{"formula": "rhombohedral Hf2Mo3Pt", "sg": "R-3m", "xc": "PBEsol+DMFT", "maximum long-time d-shell magnetic moment in the paramagnetic phase [μ_B]": 0.091, "largest instantaneous d-shell moment m_inst [μ_B]": 1.760, "quasiparticle mass renormalisation": 1.068}
{"formula": "monoclinic Ni3NCl2I", "sg": "Pm", "xc": "PBEsol+SOC", "calculated energy gap [eV]": 0.00}
{"formula": "monoclinic NaAsH2", "sg": "Cm", "xc": "GGA-PBEsol", "density ρ [g cm⁻³]": 2.559, "nearest-neighbor distance averaged over all atoms [Å]": 1.803, "lattice parameter along the a axis [Å]": 7.638, "b-axis lattice constant [Å]": 4.902, "cell length c [Å]": 4.054, "conventional-cell β [deg]": 121.3}
{"formula": "rhombohedral Ti2GaN", "sg": "R3m", "case": "at the lattice parameters of Ti2AlN", "xc": "MVS", "DOS near E_F (about ±0.2 eV) [states/eV per atom]": 0.437, "average band velocity magnitude at E_F [10⁵ m/s]": 3.594}
{"formula": "tetragonal Ca4Pt2FeNiN2", "sg": "I4/mmm", "xc": "DFT-LDA", "net magnetic moment μ [μ_B/atom]": 0.13}
{"formula": "monoclinic Ag2Ga2S3Te", "sg": "C2", "case": "-0.75% biaxial strain parallel to (010)", "xc": "r²SCAN", "remark": "without LO-TO splitting", "top zone-centre optical mode [1/cm]": 347}
{"formula": "tetragonal TiCo2Ge", "sg": "I4/mmm", "xc": "SOGGA11", "volume per atom [Å³ per atom]": 13.1}
{"formula": "MgB2C2", "sg": "Pnnm", "case": "at 20 GPa", "xc": "r²SCAN", "remark": "without LO-TO splitting", "top zone-centre optical mode [1/cm]": 1240}
{"formula": "tetragonal Ga2AlAs3", "sg": "I-4m2", "case": "P = 1.5 GPa", "xc": "GGA-PBEsol", "volume per atom [Å³ per atom]": 22.3}
{"formula": "CdZnIn4O8", "sg": "R3m", "case": "+1.6% biaxial strain in the (0001) plane", "xc": "MACE-MPA-0 (machine-learned potential)", "remark": "without LO-TO splitting", "top zone-centre optical mode [1/cm]": 575}
{"formula": "cubic Tl3NbSe4", "sg": "I-43m", "xc": "GGA-PBEsol", "remark": "without LO-TO splitting", "top zone-centre optical mode [1/cm]": 313}
{"formula": "Hf3VN4", "sg": "P-6m2", "xc": "HSE", "enthalpy of formation [eV per atom]": -1.46}
{"formula": "Pd5InAs", "sg": "P4/mmm", "xc": "GGA-PBEsol", "phonon resistivity ρ_ph perpendicular to c at T = 300 K [μΩ-cm]": 14.01, "c-axis electron-phonon resistivity at 300 K [μΩ-cm]": 8.470, "electron-phonon coupling constant λ": 0.101, "electronic mean free path at T = 300 K [nm]": 31.62}
{"formula": "B2 TiRu", "xc": "AM05+SOC", "DOS near E_F (about ±0.2 eV) [states/eV per atom]": 0.253}
{"formula": "orthorhombic NH4At", "sg": "Imm2", "case": "+2% biaxial strain parallel to (001)", "xc": "GGA-PBEsol", "calculated energy gap [eV]": 2.87}
{"formula": "NbNiCo4", "sg": "F-43m", "xc": "DFT-LDA", "net magnetic moment μ [μ_B/atom]": 0.64}
{"formula": "trigonal HfSn4S6Se4", "sg": "P3m1", "case": "-1.5% biaxial strain parallel to (0001)", "xc": "r2SCAN+D3(BJ)-ATM", "calculated smallest direct gap [eV]": 1.420}
{"formula": "triclinic RbLi2InBr5Cl", "sg": "P1", "xc": "GGA-PBEsol", "calculated smallest direct gap [eV]": 2.961}
{"formula": "trigonal SrCd2N2", "sg": "P-3m1", "case": "at the lattice parameters of SrCa2N2", "xc": "TPSSh", "remark": "doubtful: the k-mesh, or the interpolation on it, may be too coarse", "calculated smallest direct gap [eV]": 0.230}
{"formula": "trigonal ordered Sn0.2Si0.8C", "sg": "P3m1", "xc": "r²SCAN", "CBM effective mass [m0]": 0.36}
{"formula": "rhombohedral AuCoS2", "sg": "R-3m", "xc": "PBEsol+U", "bulk modulus B_0 [GPa]": 118}
{"formula": "VSnS2Se2", "sg": "P-3m1", "xc": "r²SCAN", "remark": "doubtful: it includes the strain energy of another functional's geometry", "enthalpy of formation [eV per atom]": -0.65}
{"formula": "tetragonal ZnBr2", "sg": "P42/nmc", "xc": "PET-OMAD-S+D3(BJ) (machine-learned potential)", "ω_max(Γ) of the simulation cell [1/cm]": 256.4}
{"formula": "InScGe2O7", "sg": "C2", "xc": "r²SCAN", "enthalpy of formation [eV per atom]": -2.30}